Simulation summary

PBEsol+DMFT run on RhAg6 (I4/mmm) finished: largest long-lived d-shell local moment in the paramagnetic state = 0.302 μ_B, largest instantaneous d-electron local moment = 1.222 μ_B, mass enhancement factor = 1.290
PBEsol+DMFT run on MnCoPd2Ni8 (I4mm) finished: largest long-lived d-shell local moment in the paramagnetic state = 3.706 μ_B, largest instantaneous d-electron local moment = 3.840 μ_B
PBEsol+DMFT run on Mn2Co3Zn (P-3m1) finished: largest long-lived d-shell local moment in the paramagnetic state = 3.349 μ_B, largest instantaneous d-electron local moment = 3.552 μ_B
PBEsol+DMFT run on FeIr8 (I4/mmm) finished: largest long-lived d-shell local moment in the paramagnetic state = 1.026 μ_B, largest instantaneous d-electron local moment = 2.128 μ_B, mass enhancement factor = 1.325
PBEsol+DMFT run on Mn12Si5 (R32) finished: largest long-lived d-shell local moment in the paramagnetic state = 2.938 μ_B, largest instantaneous d-electron local moment = 3.263 μ_B
PBEsol+DMFT run on ScCu3O6 (Cmmm), -1% uniaxial strain along [010] finished: largest long-lived d-shell local moment in the paramagnetic state = 0.398 μ_B, largest instantaneous d-electron local moment = 1.013 μ_B, mass enhancement factor = 1.626
PBEsol+DMFT run on MgCdCo2Ni2In2 (P-4m2), under an applied pressure of 2 GPa finished: largest long-lived d-shell local moment in the paramagnetic state = 0.468 μ_B, largest instantaneous d-electron local moment = 1.411 μ_B, mass enhancement factor = 1.767
PBEsol+DMFT run on LiIrNiGa (F-43m) finished: largest long-lived d-shell local moment in the paramagnetic state = 0.088 μ_B, largest instantaneous d-electron local moment = 0.991 μ_B, mass enhancement factor = 1.260
PBEsol+DMFT run on ZrMn2Zn3 (P4/mmm) (remark: not the ground state) finished: largest long-lived d-shell local moment in the paramagnetic state = 3.063 μ_B, largest instantaneous d-electron local moment = 3.291 μ_B
PBEsol+DMFT run on Sc8Mn3SnN2 (Amm2) finished: largest long-lived d-shell local moment in the paramagnetic state = 3.610 μ_B, largest instantaneous d-electron local moment = 3.720 μ_B
PBEsol+DMFT run on Rb2CuAuCl2Br4 (I4/mmm), at 1.5 GPa finished: largest long-lived d-shell local moment in the paramagnetic state = 0.003 μ_B, largest instantaneous d-electron local moment = 0.271 μ_B
PBEsol+DMFT run on KRuO3 (R-3), biaxially strained by +4.5% in the (0001) plane finished: largest long-lived d-shell local moment in the paramagnetic state = 0.410 μ_B, largest instantaneous d-electron local moment = 1.764 μ_B, mass enhancement factor = 1.393
PBEsol+DMFT run on Hf3Mn2Pd (P4/mmm) finished: largest long-lived d-shell local moment in the paramagnetic state = 0.261 μ_B, largest instantaneous d-electron local moment = 1.793 μ_B, mass enhancement factor = 1.260
PBEsol+DMFT run on La2MnIr3As4 (P-4m2) finished: largest long-lived d-shell local moment in the paramagnetic state = 3.274 μ_B, largest instantaneous d-electron local moment = 3.475 μ_B
PBEsol+DMFT run on Pb2Ti2O5 (P4/mmm) finished: largest long-lived d-shell local moment in the paramagnetic state = 0.111 μ_B, largest instantaneous d-electron local moment = 1.240 μ_B, mass enhancement factor = 1.199
PBEsol+DMFT run on LaCu3O4 (Pm-3n) finished: largest long-lived d-shell local moment in the paramagnetic state = 0.133 μ_B, largest instantaneous d-electron local moment = 0.626 μ_B, mass enhancement factor = 1.285